HfO2 (P42/nmc) was studied in vdW-DF-cx, where its lowest zone-center optical phonon frequency (negative if imaginary) equals 86.67 cm⁻¹. Within DFT-PBEsol, wurtzite aluminium antimonide (P6₃mc, No. 186) (+0.75% biaxial strain in the (0001) plane) is found to have a lowest zone-center optical phonon frequency (negative if imaginary) of 44.19 cm⁻¹. NiCu2Al3 (P-3m1) was studied in EAM (force field), where its lowest zone-center optical phonon frequency (negative if imaginary) equals 83.69 cm⁻¹. Within MACE-MPA-0+D3(BJ) (machine-learned potential), PbGeO₃ (lead metagermanate) (Cmcm, No. 63) is found to have a lowest zone-center optical phonon frequency (negative if imaginary) of 52.01 cm⁻¹. Ir₂ThSi₂ (P4/nmm, No. 129) (+3% biaxial strain in the (001) plane) was studied in DFT-r2SCAN, where its lowest zone-center optical phonon frequency (negative if imaginary) equals 68.71 cm⁻¹. Within MACE-MPA-0 (machine-learned potential), AlRuSc₂O₆ (I4/m, No. 87) is found to have a lowest zone-center optical phonon frequency (negative if imaginary) of -318.8 cm⁻¹. Ga₃CaSr₂Ge₃H₃ (R3, No. 146) was studied in PET-OMat-S+D3(BJ) (machine-learned potential), where its lowest zone-center optical phonon frequency (negative if imaginary) equals 93.46 cm⁻¹. Within DFT-PBE, K2ClBr (P4/mmm) (at 1.5 GPa) is found to have a lowest zone-center optical phonon frequency (negative if imaginary) of 46.07 cm⁻¹, an average ε∞ of 2.488, a long-wavelength index of refraction (isotropic average) of 1.577 and an extraordinary minus ordinary refractive index of -0.003. In₄SbP₃ (P4̄3m, No. 215) (+1.6% biaxial strain in the (001) plane) was studied in PET-OMat-S (machine-learned potential), where its lowest zone-center optical phonon frequency (negative if imaginary) equals 55.05 cm⁻¹. SnZr₃ (Fm3̄m, No. 225) was studied in DFT-PBE, where its lowest zone-center optical phonon frequency (negative if imaginary) equals 123.5 cm⁻¹. Ga₅P₃As₂ (R3m, No. 160) (on the lattice of Al5P3As2) was studied in GFN1-xTB (tight binding), where its lowest zone-center optical phonon frequency (negative if imaginary) equals 39.15 cm⁻¹. Within PET-OMAD-S (machine-learned potential), NaTi2CP (P4mm) is found to have a lowest zone-center optical phonon frequency (negative if imaginary) of 107.0 cm⁻¹. γ-TiAl (P4/mmm) was studied in DFT-PBE, where its lowest zone-center optical phonon frequency (negative if imaginary) equals 262.9 cm⁻¹. 3C-germanium carbide (-2.25% biaxial strain in the (110) plane, other dimensions held) was studied in DFT-PBEsol, where its lowest zone-center optical phonon frequency (negative if imaginary) equals 685.1 cm⁻¹, its average ε∞ equals 7.681 and its long-wavelength index of refraction (isotropic average) equals 2.772. Within DFT-PBEsol, Al₇GaP₈ (Pm, No. 6) is found to have a lowest zone-center optical phonon frequency (negative if imaginary) of 89.38 cm⁻¹, an average ε∞ of 8.651 and a long-wavelength index of refraction (isotropic average) of 2.941. Within DFT-PBEsol, α-GeTe (R3m) (-2.4% biaxial strain in the (10-10) plane, other dimensions held) is found to have a lowest zone-center optical phonon frequency (negative if imaginary) of 58.48 cm⁻¹. SiC (R-3m) was studied in DFT (LDA), where its lowest zone-center optical phonon frequency (negative if imaginary) equals 193.0 cm⁻¹. ZnCdSe₂ (P3m1, No. 156) (at 2 GPa) was studied in PW91, where its lowest zone-center optical phonon frequency (negative if imaginary) equals 40.32 cm⁻¹. AgGaTe2 (I-42d) was studied in PET-OMAD-S (machine-learned potential), where its lowest zone-center optical phonon frequency (negative if imaginary) equals 31.52 cm⁻¹. A nanosheet of InTe (indium(II) telluride) was studied in DFT-r2SCAN, where its lowest zone-center optical phonon frequency (negative if imaginary) equals 31.51 cm⁻¹. Within DFT-PBEsol, PbSiS₄ (I4̄, No. 82) (on the lattice of GeSiS4) is found to have a lowest zone-center optical phonon frequency (negative if imaginary) of 84.28 cm⁻¹. Within MACE-MPA-0 (machine-learned potential), BiTaSe4 (Cmmm) is found to have a lowest zone-center optical phonon frequency (negative if imaginary) of -59.80 cm⁻¹. AlFe₂BiO₆ (R3, No. 146) was studied in MACE-MPA-0 (machine-learned potential), where its lowest zone-center optical phonon frequency (negative if imaginary) equals 105.1 cm⁻¹. Sn₃S₂Te (P3̄m1, No. 164) (on the lattice of Pb3S2Te) was studied in DFT-PBE, where its lowest zone-center optical phonon frequency (negative if imaginary) equals -95.15 cm⁻¹. wurtzite zinc(II) sulfide was studied in revPBE+D3, where its lowest zone-center optical phonon frequency (negative if imaginary) equals 67.46 cm⁻¹. Within PET-OMat-S (machine-learned potential), Al₈As₇P (Pmm2, No. 25) is found to have a lowest zone-center optical phonon frequency (negative if imaginary) of 70.21 cm⁻¹. Within DFT-PBEsol, SnZr₃Ba₄O₁₂ (P4/mmm, No. 123) (+2% biaxial strain in the (001) plane) is found to have a lowest zone-center optical phonon frequency (negative if imaginary) of 49.26 cm⁻¹. Within CHGNet 0.3.0 (machine-learned potential), NiAs-type niobium(II) sulfide (+3% biaxial strain in the (0001) plane, other dimensions held) is found to have a lowest zone-center optical phonon frequency (negative if imaginary) of -148.9 cm⁻¹. NaCl-type scandium monosulphide (-0.75% biaxial strain in the (110) plane) was studied in PET-OMAD-S (machine-learned potential), where its lowest zone-center optical phonon frequency (negative if imaginary) equals 332.5 cm⁻¹. Ga₂BP₃ (Imm2, No. 44) (+3% biaxial strain in the (001) plane) was studied in r2SCAN+D4, where its lowest zone-center optical phonon frequency (negative if imaginary) equals 115.8 cm⁻¹, its average ε∞ equals 9.843 and its long-wavelength index of refraction (isotropic average) equals 3.137. In₂BAlAs₄ (P3m1, No. 156) was studied in PET-OMat-S (machine-learned potential), where its lowest zone-center optical phonon frequency (negative if imaginary) equals 35.00 cm⁻¹. BiNbLi₂O₆ (R3̄, No. 148) (-3% biaxial strain in the (11-20) plane) was studied in PET-MAD-S 1.6 (machine-learned potential), where its lowest zone-center optical phonon frequency (negative if imaginary) equals -57.42 cm⁻¹.